crystal	symmetry	system	method	result
YZnGa	Imm2	uniaxial strain ∥ [001]: -1%	GGA-PBEsol	distance from yttrium to the furthest atom in its first coordination sphere 3.579 angstrom; average Poisson strain 0.249 %
Hg2CrAl3O8	R-3m	-	GGA-PBEsol	cell volume per atom 11.0 Å^3/atom